| formula | space group | system | method | remark | result |
|---|---|---|---|---|---|
| diamond cubic Si | Fd-3m | Tl on Si's site, charge 0, spin 1/2, about C3v symmetry, nucleus: Si with 4 Si at 2.33 to 2.36 Å, 2.33 Å from the atom with the most spin, mean of 3 alike | PBEsol on HSE06 geometries | probably depends on the cell's size | integrated spin magnetization in the atom's Voronoi volume 0.017 electrons |
| 4H-SiC | P6₃mc | O(C)-V(C) complex, 4H polytype, charge -1, spin 1/2, on the hexagonal site of C and the quasi-cubic site of C, about Cs symmetry, nucleus: Si with 2 C at 2.19 to 2.20 Å and 3 Si at 2.30 to 2.42 Å, with the most spin | HSE | - | integrated spin magnetization in the atom's Voronoi volume 0.165 electrons; local s-channel spin population (PAW-sphere projection) 0.082 electrons; N_p↑ − N_p↓ in the atom's PAW sphere 0.009 electrons; atomic d spin population ρ_d (PAW sphere) 0.009 electrons |
| monoclinic ZrO2 | P21/c | vacancy of O next to interstitial H, charge -2, spin 1/2, on the O site with 4 Zr at a mean 2.21 Å, about C1 symmetry, nucleus: Zr with 6 O at 2.08 to 2.27 Å, 3.44 Å from the atom with the most spin | DD-PBE0 on HSE06 geometries | - | integrated spin magnetization in the atom's Voronoi volume 0.125 electrons |
| alpha-quartz SiO2 | P3221 | Au on Si's site, charge 0, spin 1/2, about C1 symmetry, nucleus: O with 1 Si at 1.65 Å and 1 Au at 1.89 Å, 3.69 Å from the atom with the most spin | r2SCAN on HSE06 geometries | - | integrated spin magnetization in the atom's Voronoi volume 0.286 electrons |
| beta-Si₃N₄ | - | Cr(Si), charge +1, spin 1/2, about Cs symmetry, nucleus: Cr with 4 N at 1.77 to 1.79 Å, part of the defect and with the most spin | DD-PBE0 on HSE06 geometries | - | integrated spin magnetization in the atom's Voronoi volume 1.175 electrons |
| monoclinic HfO2 | P21/c | N on O's site next to a vacancy of O, charge 0, spin 1/2, on the O site with 4 Hf at a mean 2.20 Å and the O site with 3 Hf at a mean 2.08 Å, about C1 symmetry, nucleus: Hf with 7 O at 2.05 to 2.25 Å, 3.37 Å from the atom with the most spin | HSE | - | integrated spin magnetization in the atom's Voronoi volume 0.005 electrons; atomic d spin population ρ_d (PAW sphere) 0.005 electrons |